Calculated properties

When hexagonal Laves phase PuOs2 is calculated with r2SCAN, the size of the spin moment per plutonium atom with spin-orbit interaction included is 4.35 μB and the total spin moment (SOC included) is 3.88 μB per formula unit. We ran r2SCAN on Am1 H1 O12 P4 (P-1) and found that its size of the spin moment per americium atom with spin-orbit interaction included is 5.28 μB and its total spin moment (SOC included) is 5.83 μB per formula unit. We ran r2SCAN+U on Ba2 Fe1 O6 Ta1 (Fm-3m) and found that its size of the spin moment per iron atom with spin-orbit interaction included is 4.05 μB. When Ta2CrPt9 (P4/mmm) is calculated with r2SCAN, the size of the spin moment per chromium atom with spin-orbit interaction included is 3.60 μB and the total spin moment (SOC included) is 4.23 μB per formula unit. We ran r2SCAN+rVV10 on Ta4MoS8 (P-3m1) and found that its size of the spin moment per molybdenum atom with spin-orbit interaction included is 0.25 μB and its total spin moment (SOC included) is 0.80 μB per formula unit. When Pd2 Pt1 Rh1 (P4/mmm) is calculated with r2SCAN, the size of the spin moment per rhodium atom with spin-orbit interaction included is 1.21 μB, the size of the spin moment per palladium atom with spin-orbit interaction included is 0.41 μB, the size of the spin moment per platinum atom with spin-orbit interaction included is 0.23 μB and the total spin moment (SOC included) is 2.18 μB per formula unit. When K2 Se4 Sn1 U1 (P2/m) is calculated with r2SCAN+rVV10, the size of the spin moment per uranium atom with spin-orbit interaction included is 1.90 μB. We ran r2SCAN+U+rVV10 on Rb2CoI4 (P21/m) and found that its size of the spin moment per cobalt atom with spin-orbit interaction included is 2.57 μB. When K2NbI2Br4 (C2/m) is calculated with r2SCAN+rVV10, the size of the spin moment per niobium atom with spin-orbit interaction included is 0.68 μB. We ran r2SCAN on Au1 Mn1 Pt2 (I4/mmm) and found that its size of the spin moment per manganese atom with spin-orbit interaction included is 4.14 μB. We ran r2SCAN+rVV10 on Ca1 Cl6 Np1 Rb1 (P-31c) and found that its size of the spin moment per neptunium atom with spin-orbit interaction included is 3.56 μB and its total spin moment (SOC included) is 3.88 μB per formula unit. We ran r2SCAN+U on KSr2NpBr8 (P2/m) and found that its size of the spin moment per neptunium atom with spin-orbit interaction included is 3.65 μB and its total spin moment (SOC included) is 3.89 μB per formula unit. We ran r2SCAN on Sr2MnReN4 (Pmmn) and found that its size of the spin moment per manganese atom with spin-orbit interaction included is 3.49 μB and its size of the spin moment per rhenium atom with spin-orbit interaction included is 0.17 μB. When Al1 Ni1 Pd1 Pt1 (I-4m2) is calculated with r2SCAN, the size of the spin moment per nickel atom with spin-orbit interaction included is 0.56 μB and the total spin moment (SOC included) is 0.55 μB per formula unit. We ran r2SCAN+U on Br6 Cs2 Na1 U1 (Fm-3m) and found that its size of the spin moment per uranium atom with spin-orbit interaction included is 2.67 μB and its total spin moment (SOC included) is 2.90 μB per formula unit. We ran r2SCAN on O6 Pu1 Rb3 Tl2 (C2/m) and found that its size of the spin moment per plutonium atom with spin-orbit interaction included is 1.06 μB and its total spin moment (SOC included) is 0.96 μB per formula unit.